{"formula": "monolayer of MoS2, then modified (S replaced by F: 1.4 per nm²)", "case": "recoil ejection of Mo from the surface, kick along the outward normal to the Mo atom, which has 5 Mo-S and 1 Mo-F bonds to the surface and lies 1.58 Å below the highest atom, 1.40 nm² cell at 0 K, one trajectory after a recoil of 17.59 eV", "xc": "r²SCAN molecular dynamics", "peak magnitude of the restoring force acting on the Mo recoil [eV/Å]": 13.34, "height gained by the molybdenum atom at the force maximum [angstrom]": 0.70, "trajectory angle to the surface normal upon detachment of the molybdenum [°]": 30, "in-plane kinetic energy of Mo on leaving the surface [eV]": 0.11, "kinetic energy E_k of the slab as the molybdenum atom comes free of the surface [eV]": 3.70, "maximum substrate atom displacement at the moment of Mo escape [angstrom]": 0.73}
{"formula": "hydroxylated monoclinic HfO2(-111), with 2.3 terminal OH, 2.3 bridging OH and 2.3 H2O per nm²", "case": "one impact of a neutral 50 eV Ar atom, incident along the normal, on a line that passes 1.16 Å from H 0.2 Å above the top and 1.18 Å from O 0.3 Å below the top, slab at 0 K, depths below the host's highest atom, negative above it", "xc": "r²SCAN molecular dynamics", "remark": "the total energy wasn't well conserved; one trajectory, not a mean", "kinetic energy (KE) of the substrate atoms at a simulation time of 0.8 fs [eV]": 0.00, "kinetic energy (KE) of the substrate atoms at a simulation time of 5 fs [eV]": 0.00, "kinetic energy (KE) of the substrate atoms at a simulation time of 9.2 fs [eV]": 0.03, "kinetic energy (KE) of the substrate atoms at a simulation time of 13.4 fs [eV]": 0.80, "kinetic energy (KE) of the substrate atoms at a simulation time of 17.8 fs [eV]": 4.75, "kinetic energy (KE) of the substrate atoms at a simulation time of 22.7 fs [eV]": 9.98}
{"formula": "NbN", "sg": "P-6m2", "case": "Rh solute, rich limits set by the pure elements or spontaneous vacancies, ignoring other compounds", "xc": "RPBE on r²SCAN geometries", "remark": "the same calculation in r2SCAN missed its lab check; this route is in doubt", "activation energy for N-vacancy-mediated diffusion at equilibrium under Nb-rich conditions, referenced to the most stable site [eV]": 6.55, "N-rich equilibrium activation enthalpy of diffusion via V_N, with its most stable site as the zero of energy [eV]": 12.28}
{"formula": "PtAl2", "sg": "Fm-3m", "case": "fluorite-type structure, in shear on (111) along [1-10], other stresses relaxed", "xc": "r2SCAN", "minimum phonon frequency over q-points commensurate with a small supercell at a shear strain of 7% (excluding acoustic modes at Γ, imaginary given as negative) [THz]": 1.38, "minimum phonon frequency over q-points commensurate with a small supercell at a shear strain of 8.8% (excluding acoustic modes at Γ, imaginary given as negative) [THz]": 0.68}
{"formula": "SiH2I2(ads) → SiH2I(ads) + I(ads) on Si-terminated tetragonal MoSi2(112), CO-precovered at 9.7 nm⁻²", "case": "1.24 nm² cell", "xc": "harmonic transition-state theory on r²SCAN+rVV10//rev-vdW-DF2", "remark": "the same calculation in rev-vdW-DF2 missed its lab check on clean surfaces' barriers; the surface itself rearranges; the layer rearranges into a lower form than its reference; an adsorbed state may be short-lived; the layer has a lower arrangement that the search missed; the barrier may be too high, as the path starts above the reactants' lowest state; counts from the reactant's rearranged layer; the top may be too high, as its layer is in a higher form than the reactant's; may include a further rebuilding of the surface", "log₁₀ of the forward rate constant k_f (s⁻¹) at 200 °C": -12.0, "log₁₀ of the forward rate constant k_f (s⁻¹) at 300 °C": -7.8, "log₁₀ of the forward rate constant k_f (s⁻¹) at 400 °C": -4.8}
{"formula": "one Ag atom adsorbed on the Mo(110) slab with an applied equibiaxial tensile strain of 3%", "xc": "RPBE", "remark": "the same calculation in r2SCAN+rVV10 missed its lab check on metal adatoms", "atomic adsorption energy with respect to the isolated atom (negative means binding) [eV]": -2.250}
{"formula": "alpha-GaN", "case": "Ca-Mn pair (CaGa–MnGa), charge -1, spin 2, about Cs symmetry, nucleus: N with 1 Mn at 1.87 Å, 2 Ga at 1.91 Å and 1 Ca at 2.26 Å, 1.87 Å from the atom with the most spin", "xc": "HSE06", "integrated p spin density inside the atomic PAW sphere [electrons]": -0.060}
{"formula": "rutile SnO2", "case": "interstitial Co (Co_i) diffusion, path: the lowest for long-range travel along one line, charge +3", "xc": "HSE06", "remark": "a change of spin could lower the barrier; the supercell may bias an open shell's anisotropy; not checked against measurements", "∂E_m/∂ε_biax in the (001) plane, tensile strain positive [meV/%]": -85, "strain derivative of the migration barrier for uniaxial stress along [100] (tensile strain positive) [meV/%]": -18}